{"formula": "Al(CH3CH(CH2)CH3)2F adsorbed on the Al/Ni-terminated NiAl(110) surface", "xc": "rev-vdW-DF2", "shortest Al–Ni bond length between adsorbate and surface [Å]": 2.53, "minimum Al-Al bond length between adsorbate and surface [Å]": 2.98, "shortest F–Al bond length between adsorbate and surface [Å]": 1.86, "longest aluminum-carbon bond length in the adsorbate [Å]": 2.00, "maximum C-C bond length within the adsorbate [Å]": 1.54, "d_Al–F of the adsorbed species [Å]": 1.87}